Simulation summary

DFT-r2SCAN run on ZnAuF3 (space group P31m) finished: E_form = -1.80 eV per atom
r2SCAN+U run on Mg7VO8 (space group R-3m) finished: E_form = -2.93 eV per atom
r2SCAN+rVV10 run on ZnGa2SiS6 (space group Fdd2) finished: E_form = -0.83 eV per atom
DFT-r2SCAN run on Zr5GaBi (space group P-6) finished: E_form = -0.41 eV per atom
r2SCAN+rVV10 run on In4Bi3Sb (space group P4mm) finished: E_form = -0.03 eV per atom
DFT-r2SCAN run on TaPt2B (space group P-3m1) finished: E_form = -0.55 eV per atom
DFT-r2SCAN run on B20 NiSi (space group P213) finished: E_form = -0.36 eV per atom [lab value: NiSi (Pnma): formation enthalpy -20.6 kcal/mol (298 K)]
r2SCAN+rVV10 run on ZrO(NO3)2 (space group P-1) finished: E_form = -1.31 eV per atom
DFT-r2SCAN run on Ti2Ga2N (space group P-3m1) finished: E_form = -1.03 eV per atom
DFT-r2SCAN run on Ca2CuIn (space group Fmmm) finished: E_form = -0.32 eV per atom
DFT-r2SCAN run on Cu2PtSi (space group P21/m) finished: E_form = -0.29 eV per atom
r2SCAN+U+rVV10 run on Y2BiNiO6 (space group Fmmm) finished: E_form = -2.45 eV per atom
DFT-r2SCAN run on Co3Ni3P2S (space group P-62m) finished: E_form = -0.27 eV per atom
r2SCAN+rVV10 run on RhZrSbSe5 (space group C2/m) finished: E_form = -0.84 eV per atom
DFT-r2SCAN run on Ga5Hf6N10 (space group P3m1) finished: E_form = -1.29 eV per atom
r2SCAN+U run on Gd4Mo4O11 (space group Pbam) finished: E_form = -2.78 eV per atom
DFT-r2SCAN run on SrCu2Sn2Bi4 (space group P3m1) finished: E_form = -0.03 eV per atom
DFT-r2SCAN run on GaTiN2 (space group Amm2), spin-unpolarized finished: E_form = -1.14 eV per atom
DFT-HSE06 run on SrMgFe4O8 (space group P63/mcm) finished: E_form = -2.08 eV per atom
r2SCAN+U+rVV10 run on CoSn2O6 (space group P1) finished: E_form = -1.55 eV per atom
DFT-r2SCAN run on NaMgScWO6 (space group P21) finished: E_form = -2.86 eV per atom
r2SCAN+U run on Ga3VO6 (space group Cm) finished: E_form = -2.26 eV per atom
DFT-r2SCAN run on Mn2Ga3 (space group I4/mmm) finished: E_form = -0.12 eV per atom
DFT-r2SCAN run on PdInF5 (space group P21/c) finished: E_form = -2.15 eV per atom
r2SCAN+U run on Ni2TiSiO6 (space group Pm) finished: E_form = -2.40 eV per atom
DFT-r2SCAN run on Cr4InGeC2 (space group P63/mmc) finished: E_form = -0.01 eV per atom
r2SCAN+rVV10 run on V3As2Se3 (space group P-1) finished: E_form = -0.75 eV per atom
r2SCAN+rVV10 run on AuIn2Bi (space group R-3m) finished: E_form = -0.19 eV per atom
r2SCAN+U run on Ti2NbO5 (space group Pmn21) finished: E_form = -3.05 eV per atom
r2SCAN+rVV10 run on Zn2Sn2As3P (space group Pc) finished: E_form = -0.24 eV per atom
DFT-r2SCAN run on Mg4SnB2 (space group Amm2) finished: E_form = -0.13 eV per atom
DFT-r2SCAN run on ScHfGe2N5 (space group Pnma) finished: E_form = -1.01 eV per atom